DFT results

With r²SCAN on HSE06 geometries, we obtain for N replacing O adjacent to N replacing O (N_{O}–N_{O}) in cassiterite (tin dioxide) (charge +2, spin 1, about C1 symmetry) a net spin magnetization summed over all N sites of 1.60 electrons, a net spin magnetization summed over all O sites of 0.26 electrons and a net spin magnetization summed over all Sn sites of 0.14 electrons.